Simulation summary

* amorphous InGaZnO4 with 6.9 OH per nm², band of the skeletal bend at N bonded to two C and Si (mixed with the skeletal bend at SiH2 bonded to N and O; N-Si stretch of SiH2 bonded to N and O; the 2nd highest in wavenumber of 3 such; one mode per cell) at the reacting site before the step O-SiH2(NEt2)* + H2O → O-SiH2(OH)* + HNEt2 (earlier: SiH2(NEt2)2 binds at O-H and loses NEt2 as HNEt2), 1.2 nm² cell: r2SCAN+rVV10 (remark: such values missed their lab check in r2SCAN+rVV10; one small patch, and a learned potential made the glass) harmonic vibrational wavenumber ν̃ 415 cm^-1, ω_harm (D in place of H) 370 cm^-1
* hydroxylated (-111)-oriented monoclinic HfO2 surface with 2.3 × 10¹⁴ terminal and 2.3 × 10¹⁴ bridging OH per cm², band of the W-O stretch of O bonded to three Hf and W (mixed with the symmetric Hf-O stretch of O bonded to three Hf and W; one mode per cell) at the reacting site after the step O-H* + WF6 → O-WF5* + HF, 1.3 nm² cell: GGA-PBEsol (remark: such values missed their lab check in r2SCAN+rVV10; other bonds also changed, which the equation doesn't show; the product may have lower forms) harmonic vibrational wavenumber ν̃ 604 cm^-1
* bare AlN(10-10) surface, band of the rock of CH3 bonded to N (mixed with the antisymmetric N-C stretch of CH3 bonded to N; the lower in wavenumber of 2 such; 12 modes per cell) at the reacting site after the step Hf(NMe2)4 → Hf(NMe2)3* + NMe2*, 0.9 nm² cell: rev-vdW-DF2 (remark: the product may have lower forms) ω_harm (intensity-weighted mean) 1089 cm^-1
* H-saturated Si(100)-2×1 (two H per dimer, one on each Si), band of the C-C stretch of CH3 bonded to C (the highest in wavenumber of 3 such; 3 modes per cell) at the reacting site after the step Si-H* + Hf(NEt2)4 → Si-Hf(NEt2)3* + HNEt2, 1.2 nm² cell: r2SCAN+rVV10 (remark: the product may have lower forms) ω_harm (intensity-weighted mean) 1047 cm^-1
* HfZrO4 (hafnium zirconium oxide) (space group Pc), N–Mg complex (N_O–Mg_Hf), polar orthorhombic phase, Hf and Zr in alternate (001) planes, charge +2, at a 3-fold site of O, C1 symmetry, local vibrational mode: the highest of 2: PBEsol at r2SCAN's lattice (remark: its lab check passed, but had no case like this) ω_harm 1120 cm^-1
* hydroxylated α-cristobalite SiO2(101) (single silanols, 4.9 OH/nm²), band of the bend of OH bonded to Ge (one mode per cell) at the reacting site before the step Ge-O-H* + HfCl4 → Ge-O-HfCl3* + HCl (earlier: GeCl4 binds at O-H and loses Cl as HCl, then H2O replaces the grafted group's Cl with OH, releasing HCl (three times)), 1.6 nm² cell: rev-vdW-DF2 (remark: such values missed their lab check in r2SCAN+rVV10) harmonic vibrational wavenumber ν̃ 1274 cm^-1
* SH/H-terminated Ge(100)-(2×1) (one of each per dimer, all SH on the same side of the dimer row), band of the Hf-S stretch of S bonded to Ge and Hf (mixed with the Ge-S stretch of S bonded to Ge and Hf; one mode per cell) at the reacting site after the step S-H* + HfCl4 → S-HfCl3* + HCl, 1.3 nm² cell: rev-vdW-DF2 (remark: the product may have lower forms) harmonic vibrational wavenumber ν̃ 347 cm^-1
* Si0.5Ge0.5(100) with OH bonded to each dimer's Si and H bonded to its Ge, alternating from side to side along the dimer row, band of the antisymmetric Hf-N stretch of N bonded to two C and Hf (mixed with the rock of CH3 bonded to N; symmetric N-C stretch of CH3 bonded to N; 2 modes per cell) at the reacting site after the step O-H* + Hf(NMe2)4 → O-Hf(NMe2)3* + HNMe2, 1.2 nm² cell: rev-vdW-DF2 (remark: one random arrangement of the alloy; the product may have lower forms) ω_harm (intensity-weighted mean) 526 cm^-1
* zinc-blende InP (space group F-43m), P on In's site next to P on In's site, charge 0, C1 symmetry, local vibrational mode: the 14th highest of 15 found about its light atoms, in a phonon gap: r²SCAN (remark: its lab check passed, but had no case like this; further local modes may be missing) ω_harm 189 cm^-1
* bare InAs(110) surface, band of the antisymmetric C-H stretch of CH3 bonded to N (2 modes per cell) at the reacting site after the step SiMe3(NMe2) → SiMe3* + NMe2*, 1.6 nm² cell: GGA-PBEsol (remark: the product may have lower forms) ω_harm (intensity-weighted mean) 2967 cm^-1
* W(110) (clean), band of the S-C stretch of CH2 bonded to C and S (one mode per cell) at the reacting site after the step EtSH → SEt* + H* (EtSH dissociates at a bond to H), 1.1 nm² cell: rev-vdW-DF2 (remark: such values missed their lab check in r2SCAN+rVV10; the product may have lower forms) harmonic vibrational wavenumber ν̃ 576 cm^-1
* ZnTe (zinc telluride), H–Cl complex (H_i–Cl_Te), charge 0, C2v symmetry, local vibrational mode: the 2nd highest of 4, a bend or wag of H across its bonds to Zn and Zn: HSE06 at r2SCAN's lattice ω_harm (64-site cell, 1 k-point) 703 cm^-1
* wurtzite GaN (space group P63mc), Sc on Ga's site next to interstitial Be, charge +2, Cs symmetry, local vibrational mode: the highest of 7, mainly a stretch of N-Be: RPBE at r2SCAN's lattice ω_harm 904 cm^-1
* β-Si3N4(10-10) functionalized with NH2 at 4.5/nm² and NH at 4.5/nm², band of the symmetric N-H stretch of hydrogen-bonded NH2 bonded to Si (4 modes per cell) at the reacting site before the step N-H* + Hf(NMe2)4 → N-Hf(NMe2)3* + HNMe2, 1.3 nm² cell: rev-vdW-DF2 (remark: such values missed their lab check in r2SCAN+rVV10) ω_harm (intensity-weighted mean) 3304 cm^-1
* Mo(110) (clean), band of the rock of CH3 bonded to O (2 modes per cell) at the reacting site before the step OMe* → O* + CH3* (earlier: OMe is adsorbed alone), 1.1 nm² cell: GGA-PBEsol (remark: such values missed their lab check in r2SCAN+rVV10) ω_harm (intensity-weighted mean) 1113 cm^-1
* cubic In2O3, Si–Ge complex (Si_In–Ge_In), charge +2, C1 symmetry, local vibrational mode: the 3rd highest of 5 found about its light atoms: PBEsol at r2SCAN's lattice (remark: its lab check passed, but had no case like this) ω_harm 701 cm^-1
* ZnO (zinc oxide), N–In complex (N_O–In_Zn), charge 0, C3v symmetry, local vibrational mode: the 2nd highest of 2, 2-fold degenerate: HSE06 at r2SCAN's lattice (remark: its lab check passed, but had no case like this) ω_harm 633 cm^-1
* bare Co(0001), band of the Mo-Cl stretch of Cl bonded to two Co and Mo (one mode per cell) at the reacting site after the step MoCl5 → MoCl4* + Cl*, 0.8 nm² cell: GGA-PBEsol (remark: such values missed their lab check in r2SCAN+rVV10; the product may have lower forms) harmonic vibrational wavenumber ν̃ 305 cm^-1
* Al(111) (clean), band of the skeletal bend at N bonded to two Al and two C (mixed with the symmetric Al-N stretch of N bonded to two Al and two C; one mode per cell) at the reacting site after the step SiMe3* → SiMe2* + Me* (earlier: SiMe3(NMe2) dissociates at its bond to NMe2), 1.1 nm² cell: GGA-PBEsol (remark: such values missed their lab check in r2SCAN+rVV10; the product may have lower forms) harmonic vibrational wavenumber ν̃ 475 cm^-1
* Ru(0001) (clean), band of the rock of CH3 bonded to N (the 2nd highest in wavenumber of 3 such; one mode per cell) at the reacting site before the step NMe2* → NMe* + CH3* (earlier: NMe2 is adsorbed alone), 1.0 nm² cell: rev-vdW-DF2 (remark: such values missed their lab check in r2SCAN+rVV10) harmonic vibrational wavenumber ν̃ 1080 cm^-1
* ZnSe (zinc selenide), H–Cl complex (H_i–Cl_Se), charge 0, C2v symmetry, local vibrational mode: the 3rd highest of 4, a bend or wag of H across its bonds to Zn and Zn: HSE06 at r2SCAN's lattice ω_harm (64-site cell, 1 k-point) 586 cm^-1
* Ag(111) (clean), band of the skeletal bend at N bonded to two Ag and two C (mixed with the rock of CH3 bonded to N; one mode per cell) at the reacting site after the step SiMe3(NMe2) → SiMe3* + NMe2*, 1.2 nm² cell: GGA-PBEsol (remark: such values missed their lab check in r2SCAN+rVV10; the product may have lower forms) harmonic vibrational wavenumber ν̃ 457 cm^-1
* zinc-blende GaAs (space group F-43m), Be on Ga's site next to Sn on Ga's site, charge 0, Cs symmetry, local vibrational mode: the highest of 3: r²SCAN ω_harm 479 cm^-1, ω_harm (64-site cell, 1 k-point) 487 cm^-1
* GaP (gallium phosphide), H–vacancy complex (H_i–V_Ga), charge -2, C3v symmetry, local vibrational mode: the 3rd highest of 3, mostly of atoms other than the defect's H, in a phonon gap: PBEsol at r2SCAN's lattice (remark: its lab check passed, but had no case like this) ω_harm (64-site cell, 1 k-point) 257 cm^-1
* 2H-MoS2, Ti–N complex (Ti_Mo–N_S), 2H polytype, at the measured lattice, charge -1, Cs symmetry, local vibrational mode: the 3rd highest of 5: r²SCAN ω_harm 522 cm^-1, ν̃_harm (¹⁴N → ¹⁵N at the defect's N) 506 cm^-1
* 4H-SiC (space group P63mc), vanadium (V, which isn't a vacancy) on Si's site next to interstitial C, 4H polytype, charge +2, Cs symmetry, local vibrational mode: the highest of 3 found about its light atoms: PBEsol at r2SCAN's lattice (remark: further local modes may be missing) ω_harm 1305 cm^-1
* rhombohedral LaAlO3 (space group R-3c), Hf on Al's site next to N on O's site, charge 0, C1 symmetry, local vibrational mode: the only one found about its light atoms, an asymmetric Al-N-Hf stretch: RPBE at r2SCAN's lattice (remark: its lab check passed, but had no case like this; the structure changed as it relaxed) ω_harm 957 cm^-1